Computed values

Q: What does r2SCAN give for EuIrGa3 (I4mm, no. 107)?
A: The total magnetic moment per atom is 0.00 μB/atom.

Task: estimate the r2SCAN+rVV10 result for K2AgBi (P63/mmc, no. 194).
Answer: total magnetic moment per atom 0.00 μB/atom